Computed values

transition-state theory on HSE06-D3(BJ)//r²SCAN+rVV10 gives the reaction O-WF5* + iPrOH → O-WF4(OiPr)* + HF (co-reactant's ligand exchange; following O-H* + WF6 → O-WF5* + HF; the grafted W is bonded to one O of the surface) on α-cristobalite SiO2(101) with a single-silanol density of 4.9 nm⁻² (in-plane supercell area of 1.63 nm²) (remark: r2SCAN+rVV10 missed its lab check on barriers) a log10(k_f/s⁻¹) at 300 °C starting from the adsorbed pre-reaction complex of 2.8 and a log10(k_f/s⁻¹) at 400 °C starting from the adsorbed pre-reaction complex of 4.2.
transition-state theory on rev-vdW-DF2//r²SCAN+rVV10 predicts that the etch step (*N)2(*NH)SiF + HF(g) → (*N)2SiF2···*NH2 (HF adding across the Si-N back bond (to *NH), with a neighbouring group of the surface as the proton's relay) on β-Si3N4(0001) slab capped with 6.0 OH/nm² and 6.0 NH/nm² (simulation cell of 1.50 nm²) (remark: r2SCAN+rVV10 missed its lab check on barriers; the surface is metastable, as it has a lower form) has a log₁₀[k(25 °C)/s⁻¹] for reaction from the adsorbed complex of -8.5, a log₁₀[k(250 °C)/s⁻¹] for reaction from the adsorbed complex of 0.2 and a log₁₀[k(600 °C)/s⁻¹] for reaction from the adsorbed complex of 4.8.